Calculated properties

At the GGA-PBEsol level, polar orthorhombic Hf<sub>0.5</sub>Zr<sub>0.5</sub>O<sub>2</sub> (space group 29) with cation-site Be at 3.12% and compensating O vacancies on 1.56% of the O sublattice (stress-free, one Zr<sub>16</sub>Hf<sub>15</sub>BeO<sub>63</sub> SQS, homogeneous ferroelectric reversal along the tetragonal-mediated path) (remark: the same calculation in r2SCAN+rVV10 missed its lab check; real films switch at far lower fields) shows an intrinsic coercive field from the path's steepest slope (forward) of 13.4 MV/cm and an intrinsic coercive field from the path's steepest slope (backward) of 9.7 MV/cm.
According to r2SCAN meta-GGA, Ta at the (10-11)[1-210] symmetric tilt grain boundary in hcp Ru (substituting for Ru 1.9 Å from the boundary plane, one solute atom per 0.66 nm²) (remark: this method missed its lab check) has a segregation energy from a substitutional site in bulk Ru (negative if bound) of -0.03 eV.
According to PBEsol on HSE06 geometries, F on O's site next to a vacancy of O in monoclinic HfO2 (P21/c) (charge -2, spin 1/2, on the O site with 4 Hf at a mean 2.20 Å and the O site with 3 Hf at a mean 2.08 Å, about C1 symmetry) has a net spin on all the F atoms of 0.00 electrons, a net spin on all the Hf atoms of 0.67 electrons and a net spin on all the O atoms of 0.33 electrons.
According to optB88-vdW//rev-vdW-DF2, on Mo(111), the step Mo(cyclo-CCHCHCHCHCH)(C<sub>6</sub>H<sub>6</sub>)(a) → Mo(C<sub>6</sub>H<sub>6</sub>)(a) + cyclo-CCHCHCHCHCH(a) (remark: this method puts whole depositions too far uphill) has a reaction energy (each species adsorbed separately) of -0.17 eV.
According to PBEsol on HSE06 geometries, the vacancy–B complex (V<sub>Ga</sub>–B<sub>Ga</sub>) in wurtzite GaN (charge 0, spin 3/2, about C1 symmetry, nucleus: Ga with 4 N at 1.93 to 1.99 Å, 1.99 Å from the atom with the most spin) (remark: the isotropic part lacks core polarization) has an isotropic ⁶⁹Ga hyperfine coupling a of -28.6 MHz and an axial ⁶⁹Ga hyperfine coupling b (A∥ = a + 2b) of -0.41 MHz.
At the PBEsol on r2SCAN geometries level, an Cu atom dissolved interstitially in amorphous ZrSiO<sub>4</sub> (charge: +1, configurational average over supercells) (remark: not checked against measurements; a learned potential made the glass) shows a barrier to migrate 10 Å from its lowest site of 1.32 eV.
According to PBEsol ΔSCF on r2SCAN geometries, C on O's site next to C on O's site in monoclinic ZrO2 (P21/c) (charge +2, on the O site with 3 Zr at 2.05 to 2.16 Å, atom: C with 1 C at 1.25 Å and 3 Zr at 2.38 to 2.72 Å, part of the defect) (remark: such values missed their lab check; less sure, as charge may have moved towards the hole) has a core-level C 1s binding-energy shift (relative to interstitial C at charge +4) of -7.46 eV.
According to GGA-PBEsol, w-Al<sub>0.75</sub>Sc<sub>0.25</sub>N:La with La at 16.7% of cation sites (ε = -2% (biaxial), (0001) film, Al<sub>28</sub>Sc<sub>12</sub>La<sub>8</sub>N<sub>48</sub> SQS supercell, collective wurtzite-to-wurtzite inversion via the layered-hexagonal geometry) (remark: not checked against measurements) has a switching barrier of 363.7 meV per formula unit, an energy of the reversed state relative to the start, with the dopants left in place of -6.3 meV per formula unit and a spontaneous polarization (half the charge switched along c) of 113.7 μC/cm².
According to DD-PBE0 on HSE06 geometries, the H–O complex (H<sub>i</sub>–O<sub>N</sub>) in wurtzite AlN (charge +1, spin 1/2, about Cs symmetry, nucleus: Al with 4 N at 1.88 to 1.90 Å, 4.01 Å from the atom with the most spin) (remark: this charge is never the stable one; the isotropic part lacks core polarization) has an isotropic ²⁷Al hyperfine coupling a of 20.9 MHz and an axial ²⁷Al hyperfine coupling b (A∥ = a + 2b) of 2.17 MHz.
According to HSE06 on r2SCAN geometries, a Zn atom (bonded to 4 O; 3.55 Å from the defect) at an O vacancy (charge 0; the missing O was bonded to 3 In and 1 Zn; nearest metals Zn at 1.6 Å, In at 2.0 Å, In at 2.3 Å, In at 2.5 Å and Zn at 3.0 Å) in amorphous InGaZnO4 (remark: such values missed their lab check; a learned potential made the glass) has a quadrupole coupling C_Q of ⁶⁷Zn of -13.4 MHz.
At the r2SCAN+rVV10 level, the reaction Si-H* + SnCl4 → Si-SnCl3* + HCl on Si(100)-(2×1), with one H on each dimer atom (1.18 nm² cell) (remark: not checked against measurements) shows a reaction energy (from the separated reactants to the separated products) of -0.29 eV.
At the r2SCAN+rVV10 level, dicarbonyl(methylcyclopentadienyl)(nitrosyl)molybdenum adsorbed on methylated amorphous SiO2 (a model of SiOCH), with 2.8 Si-CH3 and 1.4 OH per nm² (1.45 nm² cell) (remark: not checked against measurements; one patch of a glass that a learned potential made; the slab may have a lower form) shows a molecular adsorption energy (negative if bound) of -0.83 eV.
At the HSE06-D3(BJ)//r2SCAN+rVV10 with a CCSD(T) cluster correction level, the reaction CH3* + H* → CH4(g) (recombinative desorption) at two bonded surface atoms (Ge-CH3 and Ge-H) on otherwise hydrogen-terminated Ge(110) surface (surface supercell of 1.36 nm²) (remark: r2SCAN+rVV10 missed its lab check on barriers; a higher saddle may lie on the way; the surface rearranged as it relaxed) shows an activation barrier of 2.81 eV and a reverse barrier (from the adsorbed products) of 1.92 eV.
At the RPBE ΔSCF on r2SCAN+rVV10 geometries level, a Cl atom (in Cl3Ge; bonded to Ge) of reacted GeCl4 (split into Cl3Ge (on Ir) and Cl (on Ir)) on pristine Ir(111) (surface coverage 0.98 nm⁻²) (remark: not checked against measurements; other products may be lower; a charge-transfer final state, so the main line may lie higher) shows a core-level Cl 2p3/2 binding-energy shift (relative to Cl bonded to Ge in gaseous GeCl4, after adding the adsorbate-free surface's work function) of -2.40 eV.
At the r2SCAN meta-GGA level, a Zn atom (bonded to 4 O; 3.45 Å from the defect) at an O vacancy (charge 0; the missing O was bonded to 2 In and 2 Zn; nearest metals In at 1.7 Å, Zn at 2.3 Å, In at 2.5 Å, Zn at 2.6 Å and Zn at 3.1 Å) in amorphous In-Zn oxide (In:Zn = 1:3) (remark: such values missed their lab check; a learned potential made the glass; it may ionize in a larger cell; includes a lasting rearrangement of the glass; the sign means little, as η is near 1) shows a quadrupole coupling C_Q of ⁶⁷Zn of -17.1 MHz and a field-gradient asymmetry η of 0.99.
According to ωB97X-D3(BJ), gaseous ReOF5⁺ (doublet, cation of: pentafluorooxorhenium) has a zero-point energy of 0.414 eV, a lowest harmonic wavenumber of 98 cm-1 and a highest harmonic wavenumber of 1197 cm-1.
At the r2SCAN on r2SCAN+rVV10 geometries level, a C atom (bonded to 3 H and C; one of 2 alike) of intact adsorbed iPrOH on pristine W(110) (surface coverage 0.88 nm⁻²) shows a Bader charge of C (ground state) of 0.03 e.
At the r2SCAN meta-GGA level, a Si dangling bond (backed by two Si and one O) near the interface of HfO2 on Si(001) (0.6 Å into the Si from interface 2, the lower (001) face of Si against HfO2) (remark: one site in one model; shallow levels aren't counted) shows a stable charge with the Fermi level at the VBM of Si of 1 e and a stable charge with the Fermi level at the CBM of Si of -1 e.
According to harmonic transition-state theory on RPBE//rev-vdW-DF2, the reaction cyclo[CH(SiH2)CHCHCHCH]* → cyclo[CH(SiH)CHCHCHCH]* + H* on Ni/Si-terminated NiSi(111) (remark: the surface itself rearranges; a lower path, on which other bonds change too, may exist) has a log10 of the forward rate constant in s⁻¹ (200 °C) of 7.8, a log10 of the forward rate constant in s⁻¹ (300 °C) of 8.7, a log10 of the forward rate constant in s⁻¹ (400 °C) of 9.4 and a log10 of the backward rate constant in s⁻¹ (300 °C, per site at unit coverages) of 5.9.
According to PBEsol ΔSCF on r2SCAN+rVV10 geometries, a Ti atom (bonded to 4 Cl, and to Co and 2 Si of the surface) of intact adsorbed TiCl4 on clean Si-Co-Si trilayer-terminated CoSi<sub>2</sub>(111) (surface coverage 0.91 nm⁻²) (remark: its lab check passed, but had no case like this; its calibration, in a metal, may not carry over; at best metastable, as a reacted form is lower; less sure for a transition metal in a compound) has a core-level Ti 2p3/2 binding energy (from the Fermi level, calibrated to one measured line) of 455.17 eV.
At the RPBE//PBE0-D3(BJ) level, the gas-phase reaction Zr(N(CH3)2)4 → Zr(N(CH3)2)3 + N(CH3)2 (remark: not checked against measurements) shows a reaction enthalpy at 298 K of 303.4 kJ/mol.
According to optB88-vdW//rev-vdW-DF2, AlH<sub>2</sub>(CH<sub>3</sub>CH(CH<sub>3</sub>)O)/Al<sub>3</sub>Ti(110) (Al-terminated) (remark: the same calculation in rev-vdW-DF2 missed its lab check on binding energies) has a harmonic free energy of adsorption at 10 Pa (200 °C) of -0.96 eV, a harmonic free energy of adsorption at 10 Pa (300 °C) of -0.68 eV and a harmonic free energy of adsorption at 10 Pa (400 °C) of -0.39 eV.
At the r2SCAN+rVV10 level, the Ni(111) surface carrying 14.4 adsorbed chlorine atoms per nm², with no termination before adsorption (cell area 0.62 nm²) (remark: a rebuilt layer, which a real surface needn't reach; its electronic state is in doubt) shows a mean Bader charge (added Cl bonded to 3 Ni, with at least one of those over 0.6 Å above it) of -0.52 e and a mean Cl-Ni bond length (added Cl bonded to 3 Ni, with at least one of those over 0.6 Å above it) of 2.338 Å.
According to r2SCAN+rVV10, the reaction Se-Se + HF → Se-F + H-Se of one molecule with one Se-Se bond in non-crystalline GeSe<sub>2</sub> (at one 2.41 Å bond picked for a low transition state and for a low product, with the attacked Se bonded to 1 Ge and 1 Se, and the leaving Se to 1 Ge and 1 Se at an angle of 86° to the bond, in the product) (remark: a learned potential made the glass) has a distance from the attacked Se to the leaving Se of 3.56 Å, a distance from the attacked Se to the molecule's F of 1.90 Å, a distance from the molecule's F to the transferred H of 4.26 Å and a distance from the leaving Se to the transferred H of 1.48 Å.
According to r2SCAN-D4//ωB97X-D3(BJ), gaseous SiH3(CH2tBu) (name: (neopentyl)silane) (remark: not checked against measurements) has a vertical ionization energy of 9.99 eV and an adiabatic ionization energy of 9.14 eV.
According to r2SCAN meta-GGA, a free-standing 0.63 nm thick (110) film of RuAl (Pm-3m) (3 atomic layers, with 7.9 N atoms/nm² adsorbed in an ordered layer on the top face) has a relaxed interlayer spacing (layers 1 and 2 from the top) of 2.147 Å and a relaxed interlayer spacing (layers 2 and 3 from the top) of 2.068 Å.
At the transition-state theory on PBEsol with r2SCAN+rVV10's prefactor level, a single Al adatom at an A step (with a square microfacet), with Si in every second site of its edge, of Al(111) (remark: the same calculation in r2SCAN+rVV10 missed its lab check on barriers; the adatom is metastable, as it's lower once it enters or rearranges the surface; the added element's arrangement is assumed) shows a rate per path of hopping along the step's foot (25 °C) of 320000 s⁻¹, a rate per path of hopping along the step's foot (100 °C) of 9.6e+06 s⁻¹, a rate per path of hopping along the step's foot (250 °C) of 4.6e+08 s⁻¹ and a rate per path of hopping along the step's foot (400 °C) of 4e+09 s⁻¹.
At the scalar-relativistic MP2 level, the isolated neutral Na–Br diatomic system (lowest electronic state found, classical scattering, repulsive part of the potential, vs. center-of-mass energy) (remark: not checked against measurements) shows a momentum-transfer cross section (at 100 eV) of 3.09 Å², a momentum-transfer cross section (at 300 eV) of 1.78 Å², a momentum-transfer cross section (at 1000 eV) of 0.880 Å² and a momentum-transfer cross section (at 3000 eV) of 0.399 Å².
At the ωB97M-V//ωB97X-D3(BJ) level, gaseous InBr3 (name: indium tribromide) shows a In 5s share of the extra electron's orbital in the relaxed anion of 37 %, a Br 4p share of the extra electron's orbital in the relaxed anion of 37 %, a In 5p share of the extra electron's orbital in the relaxed anion of 19 %, a share of the extra electron's orbital in the relaxed anion that lies outside the free atoms' occupied shells of 6 % and a root-mean-square radius of the extra electron's orbital in the relaxed anion of 2.3 Å.
According to r2SCAN-D4//PBE0-D3(BJ), the gas-phase reaction ZnEt2(NH2Me) → ZnEt2 + MeNH2 (remark: not checked against measurements) has a bond dissociation enthalpy at 298 K of 42.5 kJ/mol.
At the PBE0-D3(BJ)//ωB97X-D3(BJ) level, the gas-phase dissociative ionization e⁻ + SbH2(OiPr) → SbH2⁺ + OiPr + 2 e⁻ (remark: not checked against measurements) shows a thermochemical threshold energy at 0 K of 11.35 eV.
According to scalar-relativistic PBE0, the isolated neutral H–Ni diatomic system (most stable electronic state found, E = 0 for the dissociated atoms) (remark: not checked against measurements) has an interaction energy (0.05 Å apart) of 5570.3 eV, an interaction energy (0.07 Å apart) of 3514.2 eV, an interaction energy (0.1 Å apart) of 2073.8 eV, an interaction energy (0.125 Å apart) of 1459.4 eV, an interaction energy (0.15 Å apart) of 1077.9 eV and an interaction energy (0.2 Å apart) of 636.4 eV.